Simulation summary

DFT (r2SCAN) run on La₂GaSi₃ [Imm2] finished: abs. cross section per particle volume (small sphere in water, 400–700 nm) = 16 μm²/μm³, abs. cross section per particle volume (small sphere in water, 700–1350 nm) = 6.1 μm²/μm³
DFT (r2SCAN) run on Nb₃Zn₂N [P4₁32] finished: abs. cross section per particle volume (small sphere in water, 400–700 nm) = 12 μm²/μm³, abs. cross section per particle volume (small sphere in water, 700–1350 nm) = 3.7 μm²/μm³